compound; symmetry; functional; remark; result
Al5NiLa3; P-62m; SevenNet-0 (machine-learned potential); -; "isotropic shear modulus μ (Hill approximation) 23.70 GPa; aggregate Young's modulus Y (VRH) 63.10 GPa; C11 81.38 GPa; C12 46.13 GPa; C13 50.78 GPa; C33 110.0 GPa"
ScAsSe; I4/mmm; HSE06; -; "isotropic shear modulus μ (Hill approximation) 51.88 GPa; aggregate Young's modulus Y (VRH) 130.9 GPa; C11 167.6 GPa; C12 85.89 GPa; C13 39.71 GPa; C33 162.8 GPa"
ZnNiRhSc; F-43m; PET-OMat-S (machine-learned potential); -; "isotropic shear modulus μ (Hill approximation) 49.49 GPa; aggregate Young's modulus Y (VRH) 132.5 GPa; C11 173.6 GPa; C12 118.7 GPa; C44 73.44 GPa; Hill-averaged Poisson ratio 0.339"
GaLiNa2I4; I4/mmm; PET-OMat-S (machine-learned potential); -; "isotropic shear modulus μ (Hill approximation) 8.89 GPa; aggregate Young's modulus Y (VRH) 22.53 GPa; C11 31.99 GPa; C12 6.08 GPa; C13 8.38 GPa; C33 35.58 GPa"
Hf3TiC4; Pm-3m; PET-OMAD-S (machine-learned potential); -; "isotropic shear modulus μ (Hill approximation) 158.2 GPa; aggregate Young's modulus Y (VRH) 387.5 GPa; C11 518.2 GPa; C12 92.74 GPa; C44 129.5 GPa; Hill-averaged Poisson ratio 0.225"
SrTi2Pt2; I4/mmm; PET-OMat-S (machine-learned potential); -; "isotropic shear modulus μ (Hill approximation) 39.24 GPa; aggregate Young's modulus Y (VRH) 103.8 GPa; C11 154.8 GPa; C12 76.23 GPa; C13 71.81 GPa; C33 131.7 GPa"
CuMgBa2; R3m; MACE-MPA-0 (machine-learned potential); -; "isotropic shear modulus μ (Hill approximation) 5.62 GPa; aggregate Young's modulus Y (VRH) 14.17 GPa; C11 18.54 GPa; C12 7.32 GPa; C13 5.14 GPa; C33 17.04 GPa"
Al2GaInO6; R3m; MACE-MPA-0 (machine-learned potential); -; "isotropic shear modulus μ (Hill approximation) 77.41 GPa; aggregate Young's modulus Y (VRH) 203.5 GPa; C11 282.0 GPa; C12 181.5 GPa; C13 104.9 GPa; C33 304.1 GPa"
PbV2O6; P-31m; SevenNet-l3i5 (machine-learned potential); -; "isotropic shear modulus μ (Hill approximation) 33.59 GPa; aggregate Young's modulus Y (VRH) 89.33 GPa; C11 180.9 GPa; C12 98.75 GPa; C13 50.96 GPa; C33 93.42 GPa"
Al3NiRhIrZr3; P-6; PET-OMat-S (machine-learned potential); -; "isotropic shear modulus μ (Hill approximation) 50.88 GPa; aggregate Young's modulus Y (VRH) 136.5 GPa; C11 208.2 GPa; C12 90.41 GPa; C13 132.9 GPa; C33 161.9 GPa"
VZrHf2N4; Pmmm; SevenNet-l3i5 (machine-learned potential); -; "isotropic shear modulus μ (Hill approximation) 103.4 GPa; aggregate Young's modulus Y (VRH) 272.6 GPa; Hill-averaged Poisson ratio 0.318; longitudinal sound speed in the polycrystalline material 6.140 km s⁻¹; shear sound speed (polycrystalline) 3.169 km s⁻¹; Debye temperature Θ_D from the average sound velocity 472.2 K"
Rh2IrP3I5Cl; Cm; rVV10; -; "isotropic shear modulus μ (Hill approximation) 16.88 GPa; aggregate Young's modulus Y (VRH) 44.56 GPa; maximum zone-centre phonon frequency ω_max of the modelled cell 392.3 cm-1; energy relative to the composition-weighted average of Rh3P3I5Cl and Ir3P3I5Cl in their P31m forms -2.130 meV per atom; Hill-averaged Poisson ratio 0.320"
Al2NaLiS4; I-4; PBEsol; -; "isotropic shear modulus μ (Hill approximation) 15.11 GPa; aggregate Young's modulus Y (VRH) 40.37 GPa; C11 74.28 GPa; C12 29.00 GPa; C13 37.15 GPa"
VZnAgS4; I-4; PET-OMAD-S (machine-learned potential); -; "isotropic shear modulus μ (Hill approximation) 12.29 GPa; aggregate Young's modulus Y (VRH) 32.46 GPa; C11 40.22 GPa; C12 18.01 GPa; C13 27.07 GPa; C33 57.85 GPa"
ZrNi6Si4; P-6m2; PBEsol; -; "isotropic shear modulus μ (Hill approximation) 86.89 GPa; aggregate Young's modulus Y (VRH) 228.5 GPa; C11 307.1 GPa; C12 161.5 GPa; C13 146.8 GPa; C33 328.3 GPa"
CdAg2SnS4; I-4; PET-OMat-S (machine-learned potential); -; "isotropic shear modulus μ (Hill approximation) 14.76 GPa; aggregate Young's modulus Y (VRH) 40.32 GPa; C11 62.04 GPa; C12 45.01 GPa; C13 43.95 GPa; C33 60.30 GPa"
Al2MgB6; P6/mmm; PET-OMat-S (machine-learned potential); -; "isotropic shear modulus μ (Hill approximation) 122.2 GPa; aggregate Young's modulus Y (VRH) 301.6 GPa; C11 556.8 GPa; C12 105.1 GPa; C13 -1.65 GPa; C33 421.6 GPa"
MoV3Si2; Fmm2; MACE-MPA-0 (machine-learned potential); -; "isotropic shear modulus μ (Hill approximation) 81.97 GPa; aggregate Young's modulus Y (VRH) 214.8 GPa; Hill-averaged Poisson ratio 0.310; longitudinal sound speed in the polycrystalline material 6.867 km s⁻¹; shear sound speed (polycrystalline) 3.601 km s⁻¹; Debye temperature Θ_D from the average sound velocity 505.4 K"
Zn3FeHf2; R-3m; MACE-MPA-0 (machine-learned potential); -; "isotropic shear modulus μ (Hill approximation) 54.87 GPa; aggregate Young's modulus Y (VRH) 141.8 GPa; C11 175.9 GPa; C12 96.33 GPa; C13 70.56 GPa; C33 198.4 GPa"
In7N2P5; R3m; SevenNet-l3i5 (machine-learned potential); -; "isotropic shear modulus μ (Hill approximation) 30.11 GPa; aggregate Young's modulus Y (VRH) 77.68 GPa; C11 98.21 GPa; C12 37.58 GPa; C13 39.93 GPa; C33 128.5 GPa"
NbLaSr2O6; R-3; PBEsol; -; "isotropic shear modulus μ (Hill approximation) 47.28 GPa; aggregate Young's modulus Y (VRH) 126.0 GPa; C11 227.3 GPa; C12 111.5 GPa; C13 71.47 GPa"
CaBaGe4O10; P1; rigid-ion Morse (force field); doubtful; "isotropic shear modulus μ (Hill approximation) 42.36 GPa; aggregate Young's modulus Y (VRH) 115.5 GPa; maximum zone-centre phonon frequency ω_max of the modelled cell 905.4 cm-1; Hill-averaged Poisson ratio 0.363; longitudinal sound speed in the polycrystalline material 6.122 km s⁻¹; shear sound speed (polycrystalline) 2.837 km s⁻¹"
NbTa2W3; Cmm2; PET-OMAD-S (machine-learned potential); -; "isotropic shear modulus μ (Hill approximation) 66.91 GPa; aggregate Young's modulus Y (VRH) 182.3 GPa; Hill-averaged Poisson ratio 0.362; longitudinal sound speed in the polycrystalline material 4.297 km s⁻¹; shear sound speed (polycrystalline) 1.998 km s⁻¹; Debye temperature Θ_D from the average sound velocity 262.5 K"
Al2InSc3N6; P3m1; PET-OMAD-S (machine-learned potential); -; "isotropic shear modulus μ (Hill approximation) 140.5 GPa; aggregate Young's modulus Y (VRH) 345.7 GPa; C11 421.0 GPa; C12 125.5 GPa; C13 93.62 GPa; C33 457.2 GPa"
TlPS2Se2; C2; PET-OMAD-S+D3(BJ) (machine-learned potential); -; "isotropic shear modulus μ (Hill approximation) 12.53 GPa; aggregate Young's modulus Y (VRH) 32.66 GPa; Hill-averaged Poisson ratio 0.304; longitudinal sound speed in the polycrystalline material 2.906 km s⁻¹; shear sound speed (polycrystalline) 1.543 km s⁻¹; Debye temperature Θ_D from the average sound velocity 177.8 K"
Mg3Te2S; Cc; PBEsol; -; "isotropic shear modulus μ (Hill approximation) 13.42 GPa; aggregate Young's modulus Y (VRH) 36.40 GPa; maximum zone-centre phonon frequency ω_max of the modelled cell 317.2 cm-1; energy relative to the composition-weighted average of MgTe and MgS in their F-43m forms 20.68 meV per atom; Hill-averaged Poisson ratio 0.356; longitudinal sound speed in the polycrystalline material 4.198 km s⁻¹"
ScGa2AlN4; R-3m; PET-MAD-S 1.6 (machine-learned potential); -; "isotropic shear modulus μ (Hill approximation) 137.8 GPa; aggregate Young's modulus Y (VRH) 348.9 GPa; C11 494.5 GPa; C12 156.8 GPa; C13 97.31 GPa; C33 545.2 GPa"
Ga3In2Sb3As2; R3m; MACE-MPA-0 (machine-learned potential); -; "isotropic shear modulus μ (Hill approximation) 22.09 GPa; aggregate Young's modulus Y (VRH) 57.34 GPa; C11 81.73 GPa; C12 32.36 GPa; C13 26.21 GPa; C33 92.29 GPa"
In4Al2PSb5; P3m1; PET-OMat-S (machine-learned potential); -; "isotropic shear modulus μ (Hill approximation) 19.76 GPa; aggregate Young's modulus Y (VRH) 51.24 GPa; C11 67.67 GPa; C12 31.78 GPa; C13 23.25 GPa; C33 86.41 GPa"
VW2C2Si; Amm2; MACE-MPA-0 (machine-learned potential); -; "isotropic shear modulus μ (Hill approximation) 71.47 GPa; aggregate Young's modulus Y (VRH) 195.5 GPa; Hill-averaged Poisson ratio 0.368; longitudinal sound speed in the polycrystalline material 5.590 km s⁻¹; shear sound speed (polycrystalline) 2.554 km s⁻¹; Debye temperature Θ_D from the average sound velocity 375.5 K"
TiCuGa2; P4/mmm; PET-OMAD-S (machine-learned potential); -; "isotropic shear modulus μ (Hill approximation) 56.19 GPa; aggregate Young's modulus Y (VRH) 144.7 GPa; C11 174.5 GPa; C12 83.09 GPa; C13 79.24 GPa; C33 188.3 GPa"
Lu4N3; I4/mmm; SevenNet-0 (machine-learned potential); -; "isotropic shear modulus μ (Hill approximation) 74.80 GPa; aggregate Young's modulus Y (VRH) 192.1 GPa; C11 262.5 GPa; C12 90.54 GPa; C13 89.15 GPa; C33 273.4 GPa"